Simulation summary

Formula & Case & Functional & Remark & Result \\
\hline
Si(100)-(2×1), with one H on each dimer atom & reaction Si-H* + MoO2Cl2 → Si-(MoO2Cl2·H)*, 1.18 nm² cell & rev-vdW-DF2//r2SCAN+rVV10 & r2SCAN+rVV10 missed its lab check on barriers; a lower, reacted state exists & activation barrier relative to the adsorbed state 0.64 eV \\
polar orthorhombic ZrO$_2$ (space group 29) with cation-site Mg at 3.12% and compensating O vacancies on 1.56% of the O sublattice & (111) film at -2% biaxial strain, one quasi-random Zr31MgO63 cell, lowest unconstrained path found for polarization reversal in 32 formula units & HSE06 on r2SCAN+rVV10 geometries & - & theoretical E$_{gap}$ (at the transition state) 5.3 eV \\
Si(OSiH$_3$)$_2$F–OSiH$_3$ + H$_3$O⁺(aq) (Si–O acid hydrolysis, SiO$_2$ cluster model) & 3 further explicit waters, etchant at 1 mol/L, associative path & DLPNO-CCSD(T)/CBS//B3LYP-D4 plus ωB97M-V/SMD solvation & this method missed its lab check; probably too high, as the hydronium must stay beside the bond & ΔG of the reactant complex vs. separated reactants (25 °C) 44.6 kJ mol⁻¹; ΔG$_{TS1}$ relative to the sum of the isolated reactants (Si–O bond making, T = 25 °C) 85.9 kJ mol⁻¹; ΔG of the adduct intermediate with respect to the separate reactants at 25 °C 84.9 kJ mol⁻¹; ΔG(separated reactants → TS2) for Si–O bond cleavage with 2 transfers of H at 25 °C 113.1 kJ mol⁻¹; free energy of the product complex with respect to the isolated reactants at 25 °C 62.5 kJ mol⁻¹ \\
isolated neutral Zn–Ba diatomic system & lowest electronic state found, relative to the separate atoms & scalar-relativistic LDA & not checked against measurements & interatomic potential energy U(r) at r = 2.2 Å 2.272 eV; interatomic potential energy U(r) at r = 2.4 Å 1.252 eV; interatomic potential energy U(r) at r = 2.6 Å 0.614 eV; interatomic potential energy U(r) at r = 2.8 Å 0.306 eV; interatomic potential energy U(r) at r = 3 Å 0.089 eV; interatomic potential energy U(r) at r = 3.25 Å -0.136 eV \\
isolated neutral Mg–Sc diatomic system & lowest electronic state found, spin-unrestricted & scalar-relativistic Hartree-Fock & unlike r2SCAN's & net number of unpaired spins at a separation of 2.6 Å 1; net number of unpaired spins at a separation of 2.8 Å 1 \\
gaseous RuOF & name: fluorooxoruthenium & binary-encounter-Bethe (BEB) theory on Hartree-Fock orbitals with an ωB97M-V threshold & not checked against measurements; Hartree-Fock's electronic state may differ from DFT's; a ground state's spin is unsure & electron-impact TICS at 10 eV 0.0306 Å²; electron-impact TICS at 12 eV 0.117 Å²; electron-impact TICS at 15 eV 0.574 Å²; electron-impact TICS at 20 eV 1.81 Å²; electron-impact TICS at 30 eV 3.89 Å²; electron-impact TICS at 50 eV 5.88 Å² \\
clean Mo(110) surface & reaction [C5H7O2]* + Mo(NMe2)4 → NMe2* + [C5H7O2]Mo(NMe2)3* (Mo(NMe2)4 = tetrakis(dimethylamido)molybdenum) at a full inhibitor layer of acetylacetone (enol) (bound by Hacac → C5H7O2* + ½ H2; 3.3 per nm²), 1.54 nm² cell, gas at 10 Pa & transition-state theory on rev-vdW-DF2//r2SCAN+rVV10 & not checked against measurements; from a constrained structure, not a true saddle; the final products' energy is unknown; with estimated vibrations & log10(r$_{net}$ / s⁻¹) per site at 150 °C, competing reactions neglected -53.6; log10(r$_{net}$ / s⁻¹) per site at 250 °C, competing reactions neglected -44.4; log10(r$_{net}$ / s⁻¹) per site at 350 °C, competing reactions neglected -38.1 \\
isolated neutral He–In diatomic system & lowest electronic state found, positive if the In end is positive & scalar-relativistic r2SCAN & - & dipole at 2.2 Å internuclear separation -0.72 D; dipole at 2.4 Å internuclear separation -0.49 D; dipole at 2.6 Å internuclear separation -0.33 D; dipole at 2.8 Å internuclear separation -0.22 D \\
clean (100)-oriented TiN surface & reaction Ru(tmm)(CO)3 → Ru(tmm)(CO)2* + CO* (Ru(tmm)(CO)3 = tricarbonyl(trimethylenemethane)ruthenium) at a full inhibitor layer of hexanethiol (bound by HexSH → C6H13S* + ½ H2; 5.6 per nm²), 1.78 nm² cell, gas at 10 Pa & transition-state theory on r2SCAN+rVV10 & not checked against measurements; from a constrained structure, not a true saddle; its electronic state is in doubt; other bonds change too; the final products' energy is unknown; with estimated vibrations & log10(r$_{net}$ / s⁻¹) per site at 150 °C, competing reactions neglected -84.8; log10(r$_{net}$ / s⁻¹) per site at 250 °C, competing reactions neglected -69.1; log10(r$_{net}$ / s⁻¹) per site at 350 °C, competing reactions neglected -58.4 \\
reaction HF + Ge(OH)$_3$(SnH$_3$) → GeF(OH)$_3$ + SnH$_4$ in aqueous solution & undissociated molecules at 1 mol/L in pure water, no explicit solvent & r2SCAN-D4/SMD//B3LYP-D4 & checked against only a few measurements; the continuum hydrates HF too weakly & Δ$_r$G(25 °C) -21.0 kJ mol⁻¹ \\
reaction OCHNCHO* + O* → OCHNCO* + OH* on the Cu(111) surface & - & harmonic transition-state theory on RPBE//rev-vdW-DF2 & - & log10 of the forward rate constant in site⁻¹ s⁻¹ at 200 °C and unit coverages -3.5; log10 of the forward rate constant in site⁻¹ s⁻¹ at 300 °C and unit coverages -0.6; log10 of the forward rate constant in site⁻¹ s⁻¹ at 400 °C and unit coverages 1.5; base-10 logarithm of the per-site reverse rate constant in s⁻¹ at 300 °C and unit coverages 2.1 \\
gaseous CBrI3 & name: bromotriiodomethane & r2SCAN-D4//ωB97X-D3(BJ) & not checked against measurements & AIE (cation rearranges) 8.80 eV; vertical EA 1.74 eV; EA (adiabatic) 2.36 eV; vertical detachment energy of the anion 2.78 eV \\